Calculations on monoclinic sodium antimony disulfide (temperature: 300, bands: hse06, carriers: holes, doping: 19) with perturbation theory (r2SCAN) yield a high-frequency dielectric constant ε_∞ used in the AMSET calculation of 6.9. Calculations on Ac4Sn3 (I-43d, No. 220) with r2SCAN+rVV10 yield a formation energy of -0.88 eV/atom. Calculations on barium aluminum niobate (Ba2AlNbO6) (Fm-3m, No. 225) (temperature: 600, bands: hse06, doping: 21) with Boltzmann transport at a constant relaxation time (r2SCAN's bands fitted to HSE06's, with spin-orbit coupling) yield a Seebeck coefficient at 600 K and an electron concentration of 10²¹ cm⁻³ in the constant relaxation time approximation of -184 μV K⁻¹, a conductivity effective mass m*_c at 600 K for an electron concentration of 10²¹ cm⁻³ of 1.42 mₑ, a N_v*K* (n-type, n = 10²¹ cm⁻³, T = 600 K) of 5.0, a (S²σ)_max for electron doping (CRTA, τ = 10 fs, T = 600 K) of 66.8 μW/(cm K²), a maximum n-type power factor along the best axis at 600 K (τ = 10 fs) of 66.8 μW/(cm K²) and an n-type PF_best/PF_worst at 600 K and the optimal doping for the best axis of 1.0. Calculations on NiTiS2 (P3m1) with LDA yield a formation energy of -1.20 eV/atom. With r2SCAN, we obtain for ThFe2C2 (I4/mmm, No. 139) a crystal density of 10.27 g/cm³, a cohesive energy (E_coh) of 6.15 eV/atom and a DOS at E_F of 0.476 per eV per atom. Calculations on Zn2NCl (Pna21) with r2SCAN+rVV10 yield a formation energy of -0.68 eV/atom. With r2SCAN+D4, we obtain for AgBiSeS (Pmn21) a net magnetization of 0.00 μB/atom. With r2SCAN+rVV10, we obtain for CuTe2I (P21/c) a crystal density of 5.90 g/cm³, an energy relative to competing phases of -24 meV/atom and a cohesive energy (E_coh) of 2.79 eV/atom. Calculations on Cs2Ge2Se5 (C2/c, No. 15) with r2SCAN+rVV10 with independent particles and HSE06's gap, at 589 nm yield a refractive-index anisotropy Δn at 589 nm (when below the direct energy gap) of 0.046 and a real part of the refractive index at 589 nm (provided the direct gap exceeds the photon energy) of 2.36. Calculations on NaAlTe2 (I4/mcm, No. 140) with HSE06 yield a calculated minimum direct band gap of 2.06 eV. Calculations on Li2CuSb (F-43m, No. 216) (element: Sb) with PBEsol, harmonic yield a DFT-PBEsol per-axis ⟨u²⟩^(1/2) of Sb at T = 298 K of 0.094 Å. Calculations on delafossite AgTaN2 with HSE06+D3 yield a net magnetization of 0.00 μB/atom.